First-principles data

When wurtzite GaN alloyed with Fe at 8.33% of the cation sites (zero external stress, random alloy modelled by one Ga$_{44}$Fe$_4$N$_{48}$ SQS) is calculated with r2SCAN+rVV10, the volume per cation site is 22.69 Å³, the c/a ratio is 1.628, the mean internal parameter u is 0.3769 and the net spin moment of the cell (from a start with parallel spins) is 20 μB.

We ran PBEsol ΔSCF on r2SCAN+rVV10 geometries on a Si atom (in C3H9Si; bonded to 3 C, and to O of the surface) of the adsorbed product of the step O-H* + SiMe3(NMe2) → O-SiMe3* + HNMe2 on α-cristobalite SiO2(101) with 2.4 OSiMe3 and 2.4 OH per nm² (coverage 0.61 per nm²) (remark: not checked against measurements; one of several forms of this termination; the product may have lower forms) and found that its core-level Si 2p3/2 binding-energy shift (relative to Si bonded to N and 3 C in gaseous SiMe3(NMe2)) is -0.27 eV.

When gaseous FeI2 (name: iron diiodide) is calculated with ωB97X-D3(BJ), the zero-point energy is 0.039 eV.

When NiAs-type RhTe is calculated with r2SCAN + SOC + Boltzmann transport (remark: the same calculation in r2SCAN missed its lab check), the phonon-limited resistivity at 673 K (along a) is 67.6 μΩ cm, the phonon-limited resistivity at 673 K (along c) is 57.6 μΩ cm and the phonon-limited resistivity at 673 K (averaged over directions) is 63.9 μΩ cm.

We ran r2SCAN on an Ru(0001)/a-TiN/Ru(0001) sandwich with a roughly 10 Å melt-quenched TiN layer between hcp Ru electrodes (lowest-energy of 3 small samples, layers listed bottom to top, close-packed rows parallel) (remark: a learned potential made the glass) and found that its net Bader charge per area of the lower Ru is -4.5 e/nm², its net Bader charge per area of the TiN is 6.2 e/nm² and its net Bader charge per area of the upper Ru is -1.8 e/nm².

When the surface reaction CH$_3$C(O)$_2$CHC(CH$_2$)O* + O* ⟶ CH$_3$C(O)$_2$CC(CH$_2$)O* + OH* on the Rh(211) slab is calculated with r2SCAN+rVV10//rev-vdW-DF2 (remark: the same calculation in rev-vdW-DF2 missed its lab check; the slab's lower magnetic state isn't used), the activation barrier from the separately adsorbed reactants is 1.71 eV.

We ran HISS on interstitial H in a non-crystalline In-Ga-Zn mixed oxide (In:Ga:Zn = 3:1:2 by moles of metal) (Fermi level at the conduction band edge, relative to ½H$_2$) (remark: a learned potential made the glass; not checked against measurements) and found that its standard deviation over sites of the formation energy (charge +1) is 0.23 eV and its standard deviation over sites of the formation energy (charge -1, counting only the hydride at -1) is 0.35 eV.

We ran r2SCAN+rVV10 on polar o-HfO$_2$ with 6.25% of the cations replaced by La and 1.56% of the O sites left vacant as compensation ((001) film, +1% biaxial strain, one Hf$_{30}$La$_2$O$_{63}$ SQS) and found that its effective coordination number of La is 6.5, its mean bond length of La is 2.396 Å, its effective coordination number of Hf is 6.6, its mean bond length of Hf is 2.135 Å, its effective coordination number of O is 3.3 and its mean bond length of O is 2.141 Å.

When the reaction Si-N + NH3 → Si-NH2 + H-N of one molecule with one Si-N bond in non-crystalline SiOCN with 11 atom % H (represented by Si$_{40}$O$_{40}$N$_{18}$C$_{10}$H$_{14}$) (one site chosen for a low-lying TS, bond length 1.8 Å, attacked Si neighbors: 1 O + 2 N + 1 C, leaving N neighbors: 3 Si, angles to the bond: 111°, 131°) is calculated with PBE0-D3(BJ) on r2SCAN+rVV10 geometries (remark: not checked against measurements; the glass is a bond-switching model; other bonds change too), the energy of the molecule beside the bond before it reacts (relative to the free gas and the empty glass) is -0.42 eV.

We ran r2SCAN+rVV10 on Pd single atom on pristine 1T-phase PtS$_2$ monolayer, free-standing (remark: this method missed its lab check) and found that its binding energy (at its deepest site, against the free atom, positive if bound) is 2.71 eV, its energy relative to the free atom (at the transition state for passing through) is 0.81 eV, its energy relative to bulk Pd (at its deepest site) is 1.73 eV and its energy relative to bulk Pd (at the transition state for passing through) is 5.25 eV.

We ran ωB97X-D3(BJ) on gaseous Zn(EtCp)2⁺ (doublet, cation of: bis(ethylcyclopentadienyl)zinc) and found that its zero-point energy is 7.639 eV.

When SiF$_4$ adsorbed on germanium (100)-(2×1) terminated with one Cl per dimer atom (non-dissociative adsorption, θ = 0.78 nm⁻²) is calculated with r2SCAN+rVV10, the shortest nonbonded distance from adsorbate Si to surface Cl is 3.48 Å and the largest change in Si-F bond length on adsorption is 0.011 Å.

When an O atom (bonded to 1 In and 2 Ga; 3.13 Å from the defect) at an O vacancy (charge +2; the missing O was bonded to 2 Ga and 1 Zn; nearest metals Ga at 1.6 Å, Zn at 1.9 Å, Zn at 2.5 Å, Ga at 2.8 Å and Zn at 3.1 Å) in amorphous InGaZnO$_4$ (a-InGaZnO$_4$) is calculated with LAK on r2SCAN geometries (remark: such values missed their lab check; a learned potential made the glass; includes a lasting rearrangement of the glass), the quadrupole coupling C_Q of ¹⁷O is 5.09 MHz.

When a chlorine-on-nitrogen substitution in AlN (charge +1, spin 1/2, about Cs symmetry, nucleus: Al with 3 N at 1.85 to 1.87 Å, 1 Cl at 2.46 Å and 2 Al at 2.59 to 2.60 Å, with the most spin) is calculated with PBEsol on HSE06 geometries, the quadrupole coupling eQVzz/h of ²⁷Al is 12.7 MHz and the net spin on the atom (in its Voronoi cell) is 0.259 electrons.

We ran r2SCAN+rVV10 on the etch reaction Pt(s) + 2 HCl(g) + 2 NH3(g) → PtCl2(NH3)2(g) + H2(g) of bulk-phase Pt (space group Fm-3m) and found that its overall reaction energy per atom removed is -0.77 eV.

We ran r2SCAN-D4//ωB97X-D3(BJ) on the reaction TaBr$_2$(g) + e⁻ → TaBr⁻(g) + Br(g) (remark: not checked against measurements; includes a large, rough spin-orbit shift; a ground state's spin is unsure) and found that its thermochemical threshold energy at 0 K is 3.44 eV.